| crystal | space group | case | functional | result |
|---|---|---|---|---|
| SnCO4 | I-4, tetragonal | (100) surface plane, film 9.7 angstroms in thickness | DFT-PBE | electron affinity 6.26 eV |
| LuRu2Si2 | I4/mmm | (100) surface, 8.3 Å film | DFT-PBE | average distance from each atom to its closest neighbor 2.498 angstrom; film thickness t from the outermost nuclear positions 6.294 angstrom; shortest interatomic distance 2.346 angstrom |